## Co1 P1 S1 (space group Pmn21, no. 31), +1% strain applied along the [100] axis
DFT-PBEsol results
atomic volume: 13.1 Å^3/atom

## intermetallic MnCu5 (space group Cmmm, no. 65)
DFT-HSE06 results
softest optical mode frequency at q = 0 (negative if unstable): 135.7 cm-1

## YGaTe2 (space group Amm2)
HSEsol results
theoretical energy gap: 0.50 eV

## Pd2InF8 (space group C2/m)
DFT-HSE06 results
remark: doubtful: it includes the strain energy of another functional's geometry
E_f: -1.73 eV/atom